Simulation summary

Formula & Space group & System & Functional & Remark & Result \\
\hline
Sc$_5$Co$_4$Sn & P4/mmm & (110) facet, 4.3 Å thick film & PBEsol & doubtful & max. atomic spin moment m$_s$ 0.843 μ_B \\
Mg$_5$Y & R32 & neutral interstitial C atom, 24-atom supercell, Mg-rich conditions & LAK & doubtful: it includes the strain energy of another functional's geometry & defect formation enthalpy ΔH$_f$ 0.66 eV \\